Computed values

InRh5S8 (#216); DFT-r2SCAN (remark: without LO-TO splitting); highest zone-center phonon frequency: 403 cm-1
mullite-type Bi2Fe2Ga2O9; r2SCAN+U (remark: has imaginary modes; without LO-TO splitting); highest zone-center phonon frequency: 867 cm-1
InP4N7 (Pmn21); DFT-r2SCAN (remark: without LO-TO splitting); highest zone-center phonon frequency: 1323 cm-1
Y2(SeO3)3 (#2); DFT-r2SCAN (remark: without LO-TO splitting); highest zone-center phonon frequency: 896 cm-1
Ho2Be2SiO7 (P-421m); DFT-r2SCAN (remark: without LO-TO splitting); highest zone-center phonon frequency: 1030 cm-1
Cs2VF6 (#63); r2SCAN+U (remark: without LO-TO splitting); highest zone-center phonon frequency: 643 cm-1
ZnCrO4 (#63); DFT-r2SCAN (remark: without LO-TO splitting); highest zone-center phonon frequency: 983 cm-1
Gd3CuGeS7 (P63); DFT-r2SCAN (remark: without LO-TO splitting); highest zone-center phonon frequency: 428 cm-1
Sr2LaF8 (#71); DFT-r2SCAN (remark: without LO-TO splitting); highest zone-center phonon frequency: 394 cm-1
Sr5Si2P6 (#55); r2SCAN+rVV10 (remark: without LO-TO splitting); highest zone-center phonon frequency: 459 cm-1
SrZnOSe (#36); DFT-r2SCAN (remark: without LO-TO splitting); highest zone-center phonon frequency: 540 cm-1
Ca2YW2O8(AsO4) (#88); DFT-r2SCAN (remark: without LO-TO splitting); highest zone-center phonon frequency: 938 cm-1
HoVO3 (Pnma); r2SCAN+U (remark: without LO-TO splitting); highest zone-center phonon frequency: 701 cm-1
Zn2Sn3O8 (#12); DFT-r2SCAN (remark: without LO-TO splitting); highest zone-center phonon frequency: 649 cm-1
Ba3Rh2WO9 (#194); DFT-r2SCAN (remark: without LO-TO splitting); highest zone-center phonon frequency: 832 cm-1
Gd3(BO3)2F3 (#15); DFT-r2SCAN (remark: without LO-TO splitting); highest zone-center phonon frequency: 1386 cm-1
RbCuThS3 (Cmcm); r2SCAN+rVV10 (remark: without LO-TO splitting); highest zone-center phonon frequency: 347 cm-1
Cu6Zn3As4S12 (#146); DFT-r2SCAN (remark: without LO-TO splitting); highest zone-center phonon frequency: 381 cm-1
Nb3TeI7 (P3m1); r2SCAN+rVV10 (remark: without LO-TO splitting); highest zone-center phonon frequency: 273 cm-1
K2PO2N (#63); DFT-r2SCAN (remark: has imaginary modes; without LO-TO splitting); highest zone-center phonon frequency: 1277 cm-1
aluminogermanate sodalite Na4Al3Ge3O12Cl; DFT-r2SCAN (remark: without LO-TO splitting); highest zone-center phonon frequency: 949 cm-1
Ca3In2P4 (Pnnm); DFT-r2SCAN (remark: without LO-TO splitting); highest zone-center phonon frequency: 336 cm-1
ZnGaVO4 (C2/m); r2SCAN+U (remark: without LO-TO splitting); highest zone-center phonon frequency: 683 cm-1
HfSnO3 (#148); r2SCAN+rVV10 (remark: without LO-TO splitting); highest zone-center phonon frequency: 691 cm-1